[PET-OMat-S (machine-learned potential)] LaHf2Pd9 (P4/mmm), V substituting for Hf, 1 in 4: substitution energy = 2.71 eV
[DFT-HSE06] tetragonal yttrium dicarbide, selenium-on-carbon substitution (Se_C), 1 in 16: substitution energy = 1.41 eV
[DFT-HSE06] Cd5ZnSe3Te3 (P3m1), phosphorus-on-tellurium substitution (P_Te) (site 2 of 3), 1 in 9 (remark: doubtful: it includes the strain energy of another functional's geometry): substitution energy = 2.10 eV
[mBEEF] ordered HfSSe0.25Te0.75 (P3m1), oxygen-on-sulfur substitution (O_S) (site 2 of 4), 1 in 12 (remark: doubtful: it includes the strain energy of another functional's geometry): substitution energy = -2.39 eV